Computed values

Q: What does r2SCAN + spin-orbit coupling give for Sr3GeN3 (R-3)?
A: The valence-band spin splitting Δ_v is 0.00 meV, the k-linear spin-splitting coefficient of the valence band is 0.00 eV Å, the spin-splitting energy ΔE (CB) is 0.00 meV and the CB spin-splitting coefficient α is 0.00 eV Å.

Task: estimate the r2SCAN meta-GGA result for SrLaAu2 (P4/mmm).
Answer: average Bader volume per Sr atom 20.4 Å^3, average Bader volume per La atom 22.1 Å^3 and average Bader volume per Au atom 33.8 Å^3